First-principles data

Co_Al at the (211) twin boundary in θ-CuAl2, areal solute density 1/0.74 nm⁻² by r2SCAN meta-GGA (remark: not checked against measurements) -> Rice-Wang change in work of separation per solute atom, solute at its most stable site on either fracture surface (negative if embrittling) 0.08 eV, segregation-induced change in ideal work of fracture per unit area, solute at its most stable site on either fracture surface 0.02 J m-2, FS segregation energy of the solute from a substitutional site in bulk CuAl2, minimum-energy site on either fracture surface (negative = bound) -0.67 eV
N-doped Σ9 (221)[1-10] symmetric tilt grain boundary of fcc Rh, areal solute density 1/0.87 nm⁻² by RPBE (remark: only its sign in r2SCAN was checked against measurements) -> Rice-Wang change in work of separation per solute atom, solute at its most stable site on either fracture surface (negative if embrittling) -1.14 eV
Al substituting for Si at the (211) twin boundary in C11b MoSi2, one solute atom per 0.85 nm² by r2SCAN meta-GGA (remark: not checked against measurements) -> Rice-Wang change in work of separation per solute atom, solute at its most stable site on either fracture surface (negative if embrittling) 0.66 eV, segregation-induced change in ideal work of fracture per unit area, solute at its most stable site on either fracture surface 0.12 J m-2, FS segregation energy of the solute from a substitutional site in bulk MoSi2, minimum-energy site on either fracture surface (negative = bound) -0.01 eV
solute O atom at the [1-10] symmetric tilt CSL boundary Σ19(331) in FCC Cu, areal solute density 1/1.11 nm⁻² by RPBE (remark: only its sign in r2SCAN was checked against measurements) -> Rice-Wang change in work of separation per solute atom, solute at its most stable site on either fracture surface (negative if embrittling) -1.19 eV
interstitial C at the coincidence interface of Al-terminated θ-CuAl2(001) with TiN(001), one solute atom per 0.72 nm², matched at 1:4 surface cells, rotated by 0°, TiN strained by 0.3% and 0.3% by RPBE (remark: the same calculation in r2SCAN missed its lab check; an idealized interface, with no sites tried inside the TiN) -> Rice-Wang strengthening energy per solute atom (positive = strengthening, negative = embrittling), solute remaining on the TiN surface 0.81 eV
interstitial C solute at the [1-10] Σ9 (221) symmetric tilt grain boundary in CsCl-type NiAl, areal solute density 1/0.74 nm⁻² by r2SCAN meta-GGA (remark: not checked against measurements; the cut leaves faces that lie above the crystal's plain ones) -> Rice-Wang change in work of separation per solute atom, solute at its most stable site on either fracture surface (negative if embrittling) -1.40 eV, segregation-induced change in ideal work of fracture per unit area, solute at its most stable site on either fracture surface -0.30 J m-2, E_seg^FS (interstitial in bulk NiAl → lowest-energy site on either fracture surface, negative = bound) -2.55 eV
TiSi2 (Strukturbericht C54), (113) twin boundary, P on Ti site, area per solute 0.72 nm², axis convention a < b < c by RPBE (remark: not checked against measurements; the fracture surfaces are metastable) -> Rice-Wang change in work of separation per solute atom, solute at its most stable site on either fracture surface (negative if embrittling) -2.03 eV
copper at the (0001)/(0001) ruthenium–titanium coincidence interface, area per solute 1.01 nm², surface cell ratio 16:13, relative rotation 13.9°, residual Ti strain 2.2% / 2.2% by DFT (PBEsol) (remark: the same calculation in r2SCAN missed its lab check; an idealized interface, with no sites tried inside the Ti; the conductor would break within itself first) -> Rice-Wang change in work of separation per solute atom, solute on the Ru fracture surface (negative if embrittling) -0.30 eV
C at the Cu(111)/Ta-terminated rock-salt TaN(111) coincidence interface, one impurity atom per 0.72 nm², near-coincidence match of 13:9 surface cells, in-plane rotation 13.9°, misfit accommodated by straining TaN -2.3% and -2.3% by r2SCAN meta-GGA (remark: this method missed its lab check; an idealized interface, with no sites tried inside the TaN; the partner has distorted; the conductor would break within itself first) -> Rice-Wang change in work of separation per solute atom, solute on the Cu fracture surface (negative if embrittling) 1.75 eV, change in work of separation per unit area (solute on the Cu fracture surface) 0.39 J m-2
Cl at the coincidence boundary between Cu (111) and hexagonal wurtzite AlN (0001) terminated by Al, one impurity atom per 0.72 nm², near-coincidence match of 13:9 surface cells, in-plane rotation 13.9°, misfit accommodated by straining AlN -2.2% and -2.2% by RPBE (remark: the same calculation in r2SCAN missed its lab check; an idealized interface, with no sites tried inside the AlN; the conductor would break within itself first; includes a transfer of charge that parted faces wouldn't have) -> Rice-Wang strengthening energy per solute atom (positive = strengthening, negative = embrittling), solute remaining on the AlN surface -3.46 eV
oxygen at the coincidence-lattice interface of rhodium (111) with the tantalum-terminated (0001) face of WC-type TaN, one impurity atom per 1.00 nm², near-coincidence match of 16:13 surface cells, in-plane rotation 13.9°, misfit accommodated by straining TaN 1.5% and 1.5% by r2SCAN meta-GGA (remark: this method missed its lab check; an idealized interface, with no sites tried inside the TaN; the host has moments that may be an artifact; the conductor would break within itself first) -> Rice-Wang change in work of separation per solute atom, solute on the Rh fracture surface (negative if embrittling) 0.46 eV, change in work of separation per unit area (solute on the Rh fracture surface) 0.07 J m-2
S on the Si site at the Σ11 (113)[1-10] symmetric tilt grain boundary in fluorite NiSi2, areal solute density 1/0.72 nm⁻² by DFT (PBEsol) (remark: not checked against measurements) -> Rice-Wang change in work of separation per solute atom, solute at its most stable site on either fracture surface (negative if embrittling) -0.57 eV
C at the coincidence interface of Mo(110) with β-Si3N4(0001), one solute atom per 1.05 nm², matched at 15:2 surface cells, rotated by 19.5°, Si3N4 strained by 3.6% and 1.5% by r2SCAN meta-GGA (remark: this method missed its lab check; an idealized interface, with no sites tried inside the Si3N4; the fracture surfaces are metastable) -> Rice-Wang change in work of separation per solute atom, solute on the Mo fracture surface (negative if embrittling) 0.10 eV, change in work of separation per unit area (solute on the Mo fracture surface) 0.02 J m-2
Fe at the Σ5 (310)[001] symmetric tilt grain boundary in bcc Mo, one solute atom per 0.78 nm² by RPBE (remark: only its sign in r2SCAN was checked against measurements) -> Rice-Wang change in work of separation per solute atom, solute at its most stable site on either fracture surface (negative if embrittling) -0.52 eV
titanium at the coincidence-site-lattice interface between rhodium (111) and titanium-terminated TiN(111), one impurity atom per 1.00 nm², near-coincidence match of 16:13 surface cells, in-plane rotation 13.9°, misfit accommodated by straining TiN -0.4% and -0.4% by r2SCAN meta-GGA (remark: this method missed its lab check; an idealized interface, with no sites tried inside the TiN; the conductor would break within itself first) -> Rice-Wang strengthening energy per solute atom (positive = strengthening, negative = embrittling), solute remaining on the TiN surface 2.97 eV, areal change in work of separation caused by the solute (negative if embrittling), solute on the TiN fracture surface 0.48 J m-2
interfacial C in Mo(110)/bcc Ta(110) matched in a coincidence cell, area per solute 0.63 nm², surface cell ratio 9:8, relative rotation 19.5°, residual Ta strain 1.1% / 1.1% by RPBE (remark: the same calculation in r2SCAN missed its lab check; an idealized interface, with no sites tried inside the Ta; an atom of the conductor has entered the other material) -> Rice-Wang change in work of separation per solute atom, solute on the Mo fracture surface (negative if embrittling) -0.47 eV
C_Si substitutional defect at the coincidence-site interface of B20-type CoSi(001) and Ti-terminated TiN(111), one impurity atom per 1.15 nm², near-coincidence match of 6:15 surface cells, in-plane rotation 0°, misfit accommodated by straining TiN 1.5% and -2.4% by r2SCAN meta-GGA (remark: this method missed its lab check; an idealized interface, with no sites tried inside the TiN; may not be fully relaxed; the host has moments that may be an artifact; the interface was relaxed in a higher electronic state; the conductor would break within itself first) -> Rice-Wang strengthening energy per solute atom (positive = strengthening, negative = embrittling), solute remaining on the TiN surface 0.53 eV, areal change in work of separation caused by the solute (negative if embrittling), solute on the TiN fracture surface 0.07 J m-2
chlorine at the coincidence-lattice interface between Mo(110) and the Si-terminated (111) face of cubic 3C-SiC, one impurity atom per 0.84 nm², near-coincidence match of 6:5 surface cells, in-plane rotation 19.5°, misfit accommodated by straining SiC 2.3% and 0.2% by r2SCAN meta-GGA (remark: this method missed its lab check; an idealized interface, with no sites tried inside the SiC; includes a transfer of charge that parted faces wouldn't have) -> Rice-Wang strengthening energy per solute atom (positive = strengthening, negative = embrittling), solute remaining on the SiC surface -3.98 eV, areal change in work of separation caused by the solute (negative if embrittling), solute on the SiC fracture surface -0.76 J m-2
Ir-site W at the [1-10] symmetric tilt Σ3 (111) grain boundary in CsCl-type IrAl, areal solute density 1/0.62 nm⁻² by DFT (PBEsol) (remark: not checked against measurements; the fracture surfaces are metastable) -> Rice-Wang embrittlement energy per solute atom, signed negative for embrittlers and positive for cohesion enhancers, solute not redistributed after cleavage 0.49 eV
Cu in place of Ru at the RuAl(110) / 3C-SiC(111) (Si-terminated) coincidence interface, one impurity atom per 1.64 nm², near-coincidence match of 13:20 surface cells, in-plane rotation 16.1°, misfit accommodated by straining SiC 0.8% and -1.3% by r2SCAN meta-GGA (remark: this method missed its lab check; an idealized interface, with no sites tried inside the SiC; the host has moments that may be an artifact) -> Rice-Wang strengthening energy per solute atom (positive = strengthening, negative = embrittling), solute remaining on the RuAl surface -0.15 eV, areal change in work of separation caused by the solute (negative if embrittling), solute on the RuAl fracture surface -0.01 J m-2
S on the W site at the (112)[1-10] symmetric tilt grain boundary in C11b WSi2, areal solute density 1/0.82 nm⁻² by RPBE (remark: not checked against measurements) -> Rice-Wang change in work of separation per solute atom, solute at its most stable site on either fracture surface (negative if embrittling) -2.93 eV
Cl substituting for Ti at the coincidence interface of C54 TiSi2(001) with Ru(0001), interface of 1:3 surface cells with one solute atom in each 0.79 nm², lattices rotated 29.9° relative to each other, Ru strain components 2% and 1.4%, shortest cell edge a and longest c by r2SCAN meta-GGA (remark: this method missed its lab check; an idealized interface, with no sites tried inside the Ru; the conductor would break within itself first) -> Rice-Wang change in work of separation per solute atom, solute on the Ru fracture surface (negative if embrittling) -5.45 eV, change in work of separation per unit area (solute on the Ru fracture surface) -1.11 J m-2
interstitial H at the Si-terminated CoSi2(111) ∥ N-terminated WC-prototype TaN(0001) coincidence interface, one impurity atom per 0.86 nm², near-coincidence match of 7:12 surface cells, in-plane rotation 10.9°, misfit accommodated by straining TaN -2.2% and -2.2% by RPBE (remark: the same calculation in r2SCAN missed its lab check; an idealized interface, with no sites tried inside the TaN; a lower structure may exist; the clean interface may be only metastable; the conductor would break within itself first; the fracture surfaces are metastable) -> Rice-Wang strengthening energy per solute atom (positive = strengthening, negative = embrittling), solute remaining on the TaN surface -1.08 eV
Si in place of Ru at the RuAl(110) / TaN(0001) (WC-type, Ta-terminated) coincidence interface, one impurity atom per 1.51 nm², near-coincidence match of 6:10 surface cells, in-plane rotation 24.7°, misfit accommodated by straining TaN 1.6% and -0.5% by r2SCAN meta-GGA (remark: this method missed its lab check; an idealized interface, with no sites tried inside the TaN; a lower, rearranged form isn't counted; the host has moments that may be an artifact; the conductor would break within itself first) -> Rice-Wang strengthening energy per solute atom (positive = strengthening, negative = embrittling), solute remaining on the RuAl surface -1.44 eV, areal change in work of separation caused by the solute (negative if embrittling), solute on the RuAl fracture surface -0.15 J m-2